Calculated properties

LuSbI₆ in C2 by TPSS -> hole mass (harmonic mean over directions) 1.002 m_e
BaAg₂AlS₄ in I222 by PBEsol -> elastic Debye temperature 256.9 K